Calculated properties

(10-10)-oriented MnZr6Te2 surface in P-62m by r2SCAN meta-GGA => surface formation energy 1.11 J m⁻²